Computed values

WMoRu6 (space group P-3m1)
functional: r2SCAN
electronic density of states near the Fermi level (within about 0.4 eV): 0.976 states/eV per atom

CoHf$_{3}$ (space group Cmcm, orthorhombic), neutral vacant hafnium site (15-fold site), 24-site supercell
functional: LDA
electronic density of states near the Fermi level (within about 0.4 eV): 1.123 states/eV per atom

delta-Al$_{3}$Pd$_{2}$, substitutional indium on the palladium site, 1 of 18 replaced
functional: r2SCAN
electronic density of states near the Fermi level (within about 0.4 eV): 0.205 states/eV per atom

Cd$_{2}$Mg$_{4}$YLa (space group P4/mmm, tetragonal)
functional: HSE06
electronic density of states near the Fermi level (within about 0.4 eV): 0.375 states/eV per atom
G$_{VRH}$: 26.95 GPa
aggregate Young's modulus Y (VRH): 67.12 GPa
C11: 86.91 GPa
C12: 14.56 GPa
C13: 32.09 GPa

Sn$_{2}$Pd$_{6}$Sc (space group P$\bar{6}$2m, hexagonal), neutral interstitial oxygen, 27-site supercell
functional: v2-sregTM
electronic density of states near the Fermi level (within about 0.4 eV): 0.346 states/eV per atom

RuWHfC (space group P$\bar{6}$m2, hexagonal), neutral vacant ruthenium site (next to 6 Hf and 6 Ru), 32-site supercell
functional: PBEsol
electronic density of states near the Fermi level (within about 0.4 eV): 0.562 states/eV per atom

TaNb4 (space group I4/m)
functional: HSEsol
electronic density of states near the Fermi level (within about 0.4 eV): 1.134 states/eV per atom

Hf7TiZn2Ge2C4 (space group P3m1), middle pair
functional: PBEsol
electronic density of states near the Fermi level (within about 0.4 eV): 0.442 states/eV per atom
pair interaction energy (negative = attractive): 0.022 eV

Sr3LaPt8 (space group Cm), neutral Pt vacancy (site 1 of 4), 36-atom cell
functional: r2SCAN
electronic density of states near the Fermi level (within about 0.4 eV): 0.548 states/eV per atom

Ir$_{2}$Y$_{5}$ (space group C2/c, monoclinic)
functional: PBEsol
electronic density of states near the Fermi level (within about 0.4 eV): 0.988 states/eV per atom

Zn$_{3}$Pt (space group Pm$\bar{3}$m, cubic)
functional: HSE06
electronic density of states near the Fermi level (within about 0.4 eV): 0.234 states/eV per atom

Nb$_{4}$C$_{2}$SiSn (space group P$\bar{6}$m2, hexagonal)
functional: r2SCAN
electronic density of states near the Fermi level (within about 0.4 eV): 0.452 states/eV per atom